Compound  Symmetry  Case  Theory  Formation energy [eV]
orthorhombic MgHfNi₂Bi₂  Fdd2  neutral Hf_Bi center, 24-atom cell, from the pure elements  GGA-PBEsol  1.73
triclinic Sn₄Ge₄SeTe₇  P1  neutral v_Sn center (site 1 of 4), 32-atom cell, from the pure elements  r²SCAN  0.55